Calculated properties

[CCSD(T)//ωB97X-D3(BJ)] the gas-phase ion-pair formation e⁻ + Ir(dmae) → Ir⁻ + dmae⁺ (rearranged) + e⁻, dmae: 2-dimethylaminoethoxo (remark: not checked against measurements): thermodynamic energy threshold E_thr at 0 K = 6.60 eV
[PBE0-D3(BJ)//ωB97X-D3(BJ)] gas-phase dissociative ionization e⁻ + Hf(OMe)4(OMe2) → Hf(OMe)3(OMe2)⁺ + OCH3 + 2 e⁻ (remark: not checked against measurements): thermodynamic energy threshold E_thr at 0 K = 8.97 eV
[PBE0-D3(BJ)//ωB97X-D3(BJ)] gas-phase dissociative electron attachment e⁻ + TiPh(OMe)3 → TiPh(OMe)2⁻ + OCH3 (remark: not checked against measurements): thermodynamic energy threshold E_thr at 0 K = 3.54 eV
[PBE0-D3(BJ)//ωB97X-D3(BJ)] gas-phase dissociative electron attachment e⁻ + Zr(NMe2)3(SMe) → Zr(NMe2)3⁻ + SMe (remark: not checked against measurements): thermodynamic energy threshold E_thr at 0 K = 3.70 eV